Computed values

formula	symmetry	system	functional	remark	result
aqueous conversion of [Ce(C6H4O2)2(OH)(H2O)]²⁻ (roughly trigonal prismatic, doublet, ligand bound by 4 phenolic O) to [Ce(C6H4O2)2(OH)(H2O)2]²⁻ (octahedral, doublet, ligand bound by 3 phenolic O)	-	balanced by liquid water; ligand, in any protonation state: catecholate	r²SCAN-D4/SMD//B3LYP-D4 with no outer waters	not checked against measurements; Ce's f orbital was held fixed, which can move it by several kJ/mol	standard Gibbs energy change at 25 °C 11.7 kJ/mol
orthorhombic silicon carbodiimide nitride	Aea2, no. 41	P in an interstitial position (P_{i})	HSE	-	distance from the P atom to its nearest neighbour, N (charge +3) 1.80 Å; distance from the P atom to its nearest neighbour, N (charge +1) 1.75 Å; distance from the P atom to its nearest neighbour, C (charge 0) 1.76 Å; distance from the P atom to its nearest neighbour, C (charge -1) 1.80 Å; distance from the P atom to its nearest neighbour, C (charge -2) 1.85 Å; distance from the P atom to its nearest neighbour, C (charge -3) 1.87 Å
substitutional P on the Si site near the Si(001) surface covered with HfO2	-	at a depth of 0.4 Å in Si, measured from interface 1 between its upper (001) face and HfO2	r²SCAN	one site in one model; includes a wider rearrangement of the stack; the same calculation in HSE06 missed its lab check	transition level above valence band of Si (+1/-1) 0.61 eV
NH2/H-terminated GaN(10-10) (one NH2 per surface Ga, one H per surface N)	-	etch step *NH + HBr(g) → Br (held as an anion, near the surface but with no covalent bond to it) + *NH-H (HBr splitting its H-Br bond), 0.99 nm² supercell	r²SCAN+rVV10	not checked against measurements; a barrierless path may exist; a higher saddle may lie on the way; a lower path may exist; the saddle covers only a later part of the step; the saddle may be that of another motion	transition-state energy (relative to the separated reactants) 0.55 eV; overall barrier (largest rise from any state to a later one) 2.23 eV
α-quartz SiO2(10-10) with 7.6 vicinal silanols per 100 Å²	-	etch step (*O)3SiF + HF(g) → (*O)2SiF2 + *OH (HF breaking the Si-O back bond), 1.31 nm² supercell	RPBE//r²SCAN+rVV10	not checked against measurements	adsorption energy before reaction (negative if bound) -0.29 eV; reaction energy (from the separated reactants to the product) -0.09 eV
Al(CH3CH(CH2)CH3)(iPr-amd) adsorbed on Al-terminated NiAl(100)	-	iPr-amd: N,N'-diisopropylacetamidinate	RPBE//rev-vdW-DF2	the same calculation in rev-vdW-DF2 missed its lab check	formation energy (against Al(s), CH4(g), NH3(g) and H2(g)) 10.46 eV
an O vacancy near the interface of amorphous SiO2 on amorphous InGaZnO4 (model 2)	-	6.6 Å into the amorphous InGaZnO4 from interface 1	HSE	one site in one model; shallow levels aren't counted; the defect moves or rebonds away from this site; a lower structure may be missing	stable charge across the gap of amorphous InGaZnO4 2 e
monoclinic hafnium dioxide	-	La replacing Hf next to H in an interstitial position (La_{Hf}–H_{i}), charge +1, C1 symmetry, local vibrational mode: the highest of 2, mainly a stretch of O-H	RPBE at r²SCAN's lattice	rough, as the stretch pulls hard on its neighbours	harmonic wavenumber 3427 cm-1
thermal ALD of ZrAl3 on Al-terminated D023-ZrAl3(110) from ZrCpCl3, then Al(C2H5)3	-	doses: 10 Pa for 2 s then 100 Pa for 10 s, with 5 s purges	a mean-field microkinetic model on r²SCAN+rVV10//rev-vdW-DF2 (worse than guessing on published processes)	this model missed its lab check; the model has no sink for the precursor's carbon, so any that stays limits growth; no growth of ZrAl3, with solid ZrC favoured; that may be false, as this functional puts deposition too far uphill; not yet steady	net Al growth per cycle (200 °C) 0.00 atoms/nm²; net Zr growth per cycle (200 °C) 0.00 atoms/nm²
the gas-phase protolysis TaH3Cp2 + HCl → TaH2Cp2Cl + H2	-	-	ωB97X-D3(BJ)	-	Ta-H distance (reacting bond in the first reactant) 1.77 Å; Ta-H Mayer bond order (reacting bond in the first reactant) 0.92; Hirshfeld charge on the Ta in the first reactant 0.25 e; H-Cl distance (reacting bond in the second reactant) 1.28 Å; H-Cl Mayer bond order (reacting bond in the second reactant) 0.99
SiO2 over Si3N4	-	Si dangling bond (backed by two N and one O) with added O (charge -1; 0.1 Å into the amorphous Si3N4 from the interface; nearest its centre are O at 0.8 Å, Si at 0.8 Å and O at 2.0 Å) in a stack	PBEsol on HSE06 geometries	atoms' shifts narrowly missed their lab check; one small model of the interface; a lower structure may be missing	initial-state O 1s binding-energy shift caused by the defect (one atom 3.3 Å from the defect's centre) -0.51 eV; initial-state N 1s binding-energy shift caused by the defect (one atom 3.4 Å from the defect's centre) -0.07 eV; initial-state Si 2p binding-energy shift caused by the defect (one atom 3.6 Å from the defect's centre) -0.32 eV; initial-state Si 2p binding-energy shift caused by the defect (one atom 3.7 Å from the defect's centre) -0.10 eV; initial-state N 1s binding-energy shift caused by the defect (one atom 4.1 Å from the defect's centre) -0.11 eV
first transition state in the aqueous cleavage of the Si-O bond of Si(NH2)3-OSiH3 (a cluster model of silicon oxynitride) by HO2⁻ (keeping its O-O bond)	-	3 further explicit waters, etchant at 1 mol/L, associative path; at this point: Si-O forms and H transfer	B3LYP-D4/C-PCM	-	Si-O distance (bond to the leaving group) 1.690 Å; magnitude of the imaginary frequency 109 cm-1; Si-O distance (forming bond) 2.318 Å; angle between the forming bond and the bond to the leaving group 179 degrees